Calculated properties

HfSeBr2 (space group C2/m, #12) by rev-vdW-DF2 => magnetic moment 0.00 μB per atom
Mn4BeB3 (space group Pm) by DFT-r2SCAN => ΔE_f -0.34 eV per atom
LaNaO2 (space group C2/m, #12) by DFT-r2SCAN => calculated bandgap energy 4.13 eV
LaTaN3 (space group Pmmm) by DFT-r2SCAN => ΔE_f -1.21 eV per atom
Cs2PbMgF6 (space group Fm-3m) by DFT-PBE => volumetric mass density 5.41 g cm⁻³, energy relative to competing phases 4 meV atom⁻¹, cohesion energy 4.15 eV per atom
Zn5Pt2Ir (space group Pnma, #62) by r2SCAN+rVV10 => V/N 13.8 Å^3/atom
chlorothionite K2CuSO4Cl2 by DFT-r2SCAN => volumetric mass density 2.66 g cm⁻³, energy relative to competing phases -21 meV atom⁻¹, cohesion energy 3.93 eV per atom [lab value: density = 2.678 g/cm³ (chlorothionite, calculated from cell, X-ray cell)]
BeMgO2 (space group Pna21, #33) by DFT-HSE06 => calculated bandgap energy 6.56 eV
BaCu2S2 (space group I4/mmm) by DFT-HSE06 => calculated bandgap energy 1.44 eV [lab value: BaCu2S2 (α, Pnma): band gap = 2.3 eV]
Sn2GeO6 (space group P42/mnm) by DFT-r2SCAN => magnetic moment 0.00 μB per atom
fcc Ca (space group Fm-3m, #225) by DFT-r2SCAN => ΔE_f 0.00 eV per atom
ErPd2Sn (space group Fm-3m) by DFT-r2SCAN (remark: 4f moments left out) => magnetic moment 0.00 μB per atom